DFT results

InGaZnO4 (amorphous, low density, 4.75 g/cm³), In atom (bonded to 5 O; 3.65 Å from the defect) at an O vacancy (charge 0; the missing O was bonded to 1 In, 1 Ga and 1 Zn; nearest metals In at 1.6 Å, Ga at 1.7 Å, Zn at 1.8 Å, In at 3.7 Å and Zn at 4.0 Å) by r2SCAN (remark: not checked against measurements; a learned potential made the glass; with the core hole its sign may differ) → initial-state In 1s core-level binding energy shift relative to the In average in the defect-free film -0.77 eV, defect-induced initial-state shift in the In 1s binding energy of the same atom 0.06 eV